hexagonal ordered LaNiAs0.5P0.5 (P-6m2) by LDA => cell volume per atom 19 A^3/atom
monoclinic TaRe3 (P2/m) by MS-PBEl => N(E) within ~0.2 eV of EF 0.860 states/eV per atom, mean magnitude of the group velocity on the Fermi surface 5.271 10⁵ m/s
monoclinic YNi3ZnAl (P2/m) by PBEsol (remark: without LO-TO splitting) => highest Γ-point phonon frequency 393 cm-1
rhombohedral In2BiSe (R-3m), on the lattice of In2BiTe by PBEsol => ⟨dNN⟩ 3.055 Å, ⟨d⟩ from the Se site to its 6 NNs 3.019 Å
trigonal BiGaWO6 (P312) by PBEsol (remark: without LO-TO splitting) => highest Γ-point phonon frequency 777 cm-1
trigonal Pt2CuGa2 (P-3m1) by SCAN (remark: doubtful: it includes the strain energy of another functional's geometry) => formation enthalpy -0.6 eV atom⁻¹
tetragonal Ti8Fe3Ni (P422), on the lattice of Zr8Fe3Ni by PET-OMat-S (machine-learned potential) (remark: without LO-TO splitting) => highest Γ-point phonon frequency 246 cm-1
orthorhombic NiBiSe (Pmn2_1) by rVV10 => N(E) within ~0.4 eV of EF 0.589 states/eV per atom
HgZn3Se4 (P-43m), on the lattice of HgZn3S4 by HSE06 => minimum optical phonon frequency ω_min at the Γ point (imaginary modes negative) 11.37 cm-1
cubic CdS (F-43m), -2% uniaxial strain along [110] by HSE06 => computed VBM–CBM gap 1.8 eV; vs expt.: unstrained CdS (zincblende, F-43m): band gap 2.4 eV (300 K, direct)
tetragonal Ti6IrPd (I4/mmm) by r2SCAN => unit-cell edge length a 4.378 Å, lattice parameter c 13.35 Å, calculated density 7.604 g/cm^3, ⟨dNN⟩ 2.724 Å
orthorhombic LiLu2O3H (Immm) by mBEEF => computed Eg (direct) 3.977 eV